InGaZnO4 (amorphous), O atom (bonded to 3 In and 1 Ga; to 2 In and 1 Ga without the defect; 2.08 Å from the defect) at an O vacancy holding one H (charge +1; as H on metal; the missing O was bonded to 3 In and 1 Ga; nearest metals In at 1.9 Å, In at 2.1 Å, Ga at 2.4 Å, In at 2.4 Å and Ga at 3.3 Å) | r²SCAN (remark: such values missed their lab check; a learned potential made the glass; includes a lasting rearrangement of the glass) | quadrupole coupling C_Q of ¹⁷O: -1.04 MHz | field-gradient asymmetry η: 0.66